Computed values

DFT-PBEsol gives Pb2HgO2Cl2 [#12] a mean atomic volume of 21.6 Å³/atom. PET-MAD-S 1.6 (machine-learned potential) predicts that CsBeAs [P63/mmc] has a mean atomic volume of 26.2 Å³/atom. DFT-PBEsol gives LaPdCo4 [#65] a mean atomic volume of 14.8 Å³/atom. PET-MAD-S 1.6 (machine-learned potential) gives Ga2Al2PBi3 [#160] a formation energy from the elements of -0.05 eV/atom.